First-principles data

Q: What does RPA@r2SCAN give for V2BC (space group Amm2, #38)?
A: The formation enthalpy is -0.53 eV/atom.

Task: estimate the HSE06 result for BaRhAsO6 (space group P312, #149).
Answer: maximum site-projected spin moment 1.023 Bohr magnetons

Q: What does r2SCAN give for Pd4InGaAl4 (space group C2/m) (-1% uniaxial strain along [001])?
A: The softest optical mode frequency at q = 0 (negative if unstable) is 60.36 cm^-1.

Task: estimate the PBEsol result for CsRb2InBr4 (space group P2/m, #10).
Answer: softest optical mode frequency at q = 0 (negative if unstable) 11.37 cm^-1, direction-averaged optical dielectric constant 3.166 and long-wavelength index of refraction (isotropic average) 1.779